Relaxed structures from a DFT study of gaseous MnCp(CO)2(PF3); name: dicarbonyl(cyclopentadienyl)(trifluorophosphine)manganese

They can include metastable forms and fragments. An ion may have rearranged or come apart. Learned potentials proposed many of the starting structures.

The neutral form of MnCp(CO)2(PF3) (7 C, 3 F, 5 H, 1 Mn, 2 O and 1 P atoms, singlet), relaxed in ωB97X-D3(BJ):
19
pbc="F F F"
Mn -0.132 -0.339 -0.242
C -0.771 1.626 0.267
C -1.772 0.681 0.657
C -1.197 -0.21 1.598
C 0.166 0.174 1.802
C 0.419 1.31 0.982
H -0.898 2.445 -0.438
H -2.796 0.644 0.287
H -1.704 -1.048 2.076
H 0.878 -0.306 2.472
H 1.361 1.855 0.922
C -1.013 -0.467 -1.797
O -1.614 -0.509 -2.774
C 0.041 -2.115 -0.065
O 0.138 -3.247 0.098
F 2.098 -1.173 -2.345
P 1.701 -0.181 -1.2
F 2.069 1.154 -1.941
F 3.024 -0.293 -0.358

The cation of MnCp(CO)2(PF3) (7 C, 3 F, 5 H, 1 Mn, 2 O and 1 P atoms, charge +1, doublet), relaxed in ωB97X-D3(BJ):
19
pbc="F F F"
Mn 0.484 -0.141 0.079
C -0.629 -0.431 1.856
C -0.604 -1.654 1.129
C -1.235 -1.435 -0.129
C -1.645 -0.078 -0.185
C -1.262 0.556 1.039
H -0.24 -0.275 2.862
H -0.173 -2.596 1.471
H -1.376 -2.177 -0.916
H -2.184 0.39 -1.011
H -1.458 1.592 1.314
C 1.535 -1.224 -1.081
O 2.131 -1.896 -1.765
C 1.812 0.819 1.026
O 2.58 1.393 1.622
F 0.108 1.015 -2.876
P 0.554 1.412 -1.45
F -0.318 2.668 -1.229
F 1.92 2.062 -1.756

The anion of MnCp(CO)2(PF3) (7 C, 3 F, 5 H, 1 Mn, 2 O and 1 P atoms, charge -1, doublet), relaxed in ωB97X-D3(BJ):
19
pbc="F F F"
Mn -0.151 -0.421 -0.315
C -0.799 1.683 0.359
C -1.794 0.717 0.723
C -1.211 -0.169 1.655
C 0.142 0.252 1.874
C 0.357 1.449 1.148
H -0.939 2.504 -0.345
H -2.806 0.659 0.324
H -1.693 -1.035 2.109
H 0.857 -0.23 2.542
H 1.302 1.989 1.071
C -1.009 -0.571 -1.867
O -1.591 -0.623 -2.876
C -0.007 -2.19 -0.184
O 0.094 -3.344 -0.048
F 2.137 -1.26 -2.349
P 1.743 -0.194 -1.224
F 2.191 1.075 -2.12
F 3.176 -0.292 -0.476

The neutral form of Mn(CO)2(PF3) (2 C, 3 F, 1 Mn, 2 O and 1 P atoms, quartet), relaxed in ωB97X-D3(BJ):
9
pbc="F F F"
Mn -0.154 -0.454 0.998
C 0.312 1.013 2.078
O 0.605 1.939 2.679
C -0.655 -2.18 0.448
O -0.955 -3.208 0.05
F -0.701 0.019 -2.311
P 0.091 0.501 -1.046
F -0.093 2.036 -1.307
F 1.549 0.334 -1.589

The cation of Mn(CO)2(PF3) (2 C, 3 F, 1 Mn, 2 O and 1 P atoms, charge +1, quintet), relaxed in ωB97X-D3(BJ):
9
pbc="F F F"
Mn -0.259 -0.414 0.965
C 0.371 1.107 2.22
O 0.686 1.956 2.877
C -0.677 -2.378 0.464
O -0.931 -3.429 0.17
F -0.733 0.096 -2.424
P 0.076 0.59 -1.205
F -0.061 2.117 -1.386
F 1.528 0.354 -1.68

The anion of Mn(CO)2(PF3) (2 C, 3 F, 1 Mn, 2 O and 1 P atoms, charge -1, triplet), relaxed in ωB97X-D3(BJ):
9
pbc="F F F"
Mn -0.181 -0.507 1.116
C 0.288 1.066 1.946
O 0.603 2.114 2.34
C -0.682 -2.105 0.353
O -0.979 -3.05 -0.255
F -0.651 -0.135 -2.105
P 0.124 0.355 -0.782
F -0.084 1.924 -1.077
F 1.562 0.338 -1.537
